Computed values

formula & symmetry & system & theory & remark & result \\
\hline
amorphous In-Ga-Zn-O (In:Ga:Zn = 2:2:1) & - & O atom (neighbours Ga at 1.89 Å (which has 4 O), In at 2.12 Å (6 O), In at 2.31 Å (5 O)), defect-free, quenched sample 1, 1 eV broadening, energy scale calibrated to ZnO's measured peak & r²SCAN with half a core hole & not checked against measurements; a learned potential made the glass & O K-edge absorption cross section at the 1st of 2 peaks 1.31 Mb; cross section at the 2nd of 2 maxima in the O K-edge NEXAFS 1.13 Mb \\
a-Ga-Zn-O (cation ratio Ga:Zn = 2:1) & - & Ga atom (bonded to 4 O; 3.72 Å from the defect) at an O vacancy (charge 0; the missing O was bonded to 1 Ga and 2 Zn; nearest metals Zn at 1.3 Å, Ga at 1.8 Å, Zn at 2.8 Å, Ga at 3.0 Å and Zn at 3.1 Å) & LAK on r²SCAN geometries & such values missed their lab check; a learned potential made the glass; includes a lasting rearrangement of the glass & NQCC C_Q for Ga-71 21.2 MHz \\
pair of neutral O and Os atoms in vacuum & - & lowest electronic state found, relative to the separate atoms & scalar-relativistic r²SCAN & not checked against measurements & V(r = 0.2 Å) 9487.7 eV; V(r = 0.25 Å) 5829.4 eV; V(r = 0.3 Å) 3778.2 eV; V(r = 0.35 Å) 2517.5 eV; V(r = 0.4 Å) 1734.7 eV; V(r = 0.45 Å) 1233.2 eV \\
amorphous In-Ga-Zn-O (In:Ga:Zn = 2:3:1) & - & O atom (neighbours Ga at 1.83 Å (which has 4 O), Ga at 1.84 Å (3 O), Zn at 1.96 Å (4 O); 2.39 Å from the defect) at an O vacancy (charge +1; the missing O was bonded to 2 In and 1 Ga; nearest metals Ga at 1.6 Å, In at 2.5 Å, In at 2.6 Å, Zn at 2.9 Å and Ga at 2.9 Å) & r2SCAN & a learned potential made the glass; this form is never the stable one in HSE06 & s-orbital spin population in the atom's PAW sphere 0.010 electrons; l = 1 projected spin population in the atom's PAW augmentation sphere 0.042 electrons \\
aqueous reaction H3PO4 + [Si(OH)3(OAl(OH)3)]⁻ → [P(O)(OH)2(OAl(OH)3)]⁻ + Si(OH)4 & - & undissociated molecules at 1 mol/L in pure water, no explicit solvent & LC-ωPBE-D3(BJ)/SMD//B3LYP-D4 & checked against only a few measurements & Gibbs free energy change for the reaction at 25 °C -35.2 kJ mol⁻¹ \\
bare amorphous Al2O3 & - & reaction Al* + 3 HCl(g) + pyridine(g) → Al vacancy holding 3 H + AlCl3(py)(g) (py = pyridine) at a top Al atom (originally bonded to 3 O), 1.11 nm² cell & RPBE//r²SCAN+rVV10 & not checked against measurements; one patch of a glass that a learned potential made & energy of the overall reaction per atom removed -3.15 eV \\
slab model of the orthorhombic Pca21 ZrO$_{2}$ (011) surface (free-standing, 12 cation layers) & - & polar axis c, with 3 H2O taken up on each face and 1 × (H⁺ taken off on the positive face and H⁺ added on the negative face) per 38 Å² cell & r²SCAN+rVV10 & not checked against measurements & ⟨d$_{M}$–O⟩ for μ_3-O at the negative polar surface 2.11 Å; avg. O Bader charge (bound to 3 cations, negative polar face) -1.31 e; mean bond distance to the cation for 1-coordinate OH on the negatively polarised face 2.13 Å; average Bader charge of OH coordinated to 1 cation on the negatively polarized surface -0.68 e; avg. OH–cation bond length (CN 2, negative polar face) 2.24 Å; average net Bader charge of 2-fold cation-coordinated OH at the negative polar surface -0.72 e \\
gas-phase dissociative electron attachment e⁻ + Hmmp → CH3OCHC(CH3)2OH + H⁻ & - & parent molecule: 1-methoxy-2-methyl-2-propanol & r²SCAN-D4//ωB97X-D3(BJ) & not checked against measurements & thermochemical threshold at 0 K 3.17 eV \\
a-In-Ga-O (cation ratio In:Ga = 3:1) & - & O atom (neighbours In at 2.17 Å (which has 4 O), In at 2.20 Å (6 O), In at 2.21 Å (5 O), In at 2.42 Å (5 O); 2.63 Å from the defect) at an O vacancy (charge 0; the missing O was bonded to 3 In; nearest metals In at 1.8 Å, In at 2.2 Å, In at 2.3 Å, In at 2.8 Å and Ga at 3.8 Å) & r²SCAN ΔSCF & not checked against measurements; a learned potential made the glass & E$_{B}$(O 1s) − ⟨E$_{B}$(O 1s, defect-free film)⟩ -0.03 eV \\
β-SiC & - & hydrogen dopant on a carbon site ($\mathrm{H_{C}}$), charge +3, no free-carrier scattering, 1e20 defects/cm³ & HSE06 (partly with r²SCAN force constants) + T-matrix and Boltzmann transport & the same calculation in r2SCAN missed its lab check on dopants that give free carriers; the defect's scattering is probably a little low; from a small supercell, whose images affect the defect strongly; rough, as an atom is too loosely held to be harmonic & phonon thermal conductivity k$_{ph}$ at 300 K for a Casimir length of 20 nm 29.3 W/(m·K); phonon thermal conductivity k$_{ph}$ at 300 K for a Casimir length of 100 nm 59.7 W/(m·K); phonon thermal conductivity k$_{ph}$ at 300 K for a Casimir length of 1000 nm 90.3 W/(m·K) \\
clean Cu(111) vs. amorphous TiO$_{2}$ with 4.1 OH/nm² & - & initial uptake of tetraisopropoxohafnium with no inhibitor, precursor at 10 Pa & transition-state theory on optB88-vdW//r²SCAN+rVV10 (no better than guessing on published processes) & r2SCAN+rVV10 missed its lab check on sticking probabilities; first steps on ideal surfaces, not a film's selectivity; one patch of a glass that a learned potential made; the limits are for a further step that takes 1 s or no time; this approach missed its lab check on selectivity; uptake on Cu(111) may be too high; uptake on TiO2 may be too high & lower bound on the orders of magnitude by which uptake is faster on Cu(111) than on TiO$_{2}$ at 250 °C -1.0; lower bound on the orders of magnitude by which uptake is faster on Cu(111) than on TiO$_{2}$ at 350 °C -2.1; upper limit of the common logarithm of the uptake rate on Cu(111) divided by that on TiO$_{2}$, 250 °C 0.0; upper limit of the common logarithm of the uptake rate on Cu(111) divided by that on TiO$_{2}$, 350 °C -0.1 \\
Ni2Al3 & P-3m1 & jump of one host Ni atom into a neighboring Ni vacancy, 2.72 Å jump with fractional vector 0.33, 0.67, -0.29 & PBEsol + a wind-force scattering model & the same calculation in r2SCAN missed its lab check; its sign is often wrong in transition metals & wind effective valence times resistivity, K, with the current parallel to the atomic jump (negative sign for a wind force along the electron flow) -344 μΩ cm \\